First-principles data

## carbon (Fd-3m), cleavage along a (111) plane decorated with Li interstitials, 4.56 Li per nm² or 1 per 4 primitive cells of the plane, neutral cell, cut between atomic planes 1.54 Å apart
PBEsol on rescaled r2SCAN geometries results
remark: not checked against measurements; may be of another magnetic state; may depend on the slab's thickness; less certain, as the guest may lift the face's reconstruction
change in relaxed work of separation per Li atom (bulk-to-surface segregation energy, negative if embrittling): -7.83 eV
relative change in relaxed W_sep vs. the pure crystal: -74.5 %
relaxed cleavage energy (sum over both faces): 1.963 J/m²